Simulation summary

crystal & case & theory & remark & result \\
\hline
α-quartz SiO$_{2}$(10$\bar{1}$0) at 7.6 vicinal silanol groups/nm² & etch step (*O)2SiF2 + HCl(g) → (*O)SiClF2 + *OH (HCl breaking the Si-O back bond; once the site has reacted with 1 HF), 1.31 nm² cell & HSE06-D3(BJ)//r2SCAN+rVV10 with a ωB97M-V cluster correction & not checked against measurements & pre-reaction adsorption energy (negative = favorable) -0.36 eV; energy of the product state with respect to the non-interacting reactants 0.37 eV \\
unpassivated, adsorbate-free Si(001) surface, 2×1 & reaction SiH3Cl(g) → SiH3* + Cl* (dissociative adsorption; the two halves go to facing atoms of two dimer rows) at whichever two nearby dimer atoms give the lowest path (bare Si and bare Si), 2.36 nm² cell & rev-vdW-DF2//r2SCAN+rVV10 & not checked against measurements & adsorption energy prior to reaction, negative for binding -0.53 eV \\
Ge(001)-(2×1):H surface, apart from the reacting sites & reaction SiH2Br2(g) → SiH2Br* + Br* (dissociative adsorption) at the two atoms of one dimer (bare Ge and bare Ge), 2.56 nm² cell & r2SCAN+rVV10 & not checked against measurements & adsorption energy prior to reaction, negative for binding -0.47 eV; overall reaction energy, from the separated reactants to the product -1.77 eV \\
hydroxylated wurtzite ZnO(0001), with 5.6 bridging OH per nm² & reaction O-H* + SiCl4 → O-SiCl3* + HCl (first ligand exchange), 1.08 nm² cell & r2SCAN+rVV10 & not checked against measurements; the polar slab has an unscreened field & adsorption energy prior to reaction (negative values indicate binding) -1.85 eV; reaction energy from separated reactants to separated products at the most favorable site found -1.28 eV \\